Task: estimate the optB88-vdW//rev-vdW-DF2 result for the elementary step MoOF4* → MoOF3* + F* on CO-covered Mo(110) with 10.7 preadsorbed CO per nm² (simulation cell of 1.12 nm² in the surface plane) (remark: the same calculation in rev-vdW-DF2 missed its lab check on clean surfaces' barriers; a ligand has nearly left the adsorbed molecule).
Answer: reaction barrier measured from the adsorbed reactant 0.39 eV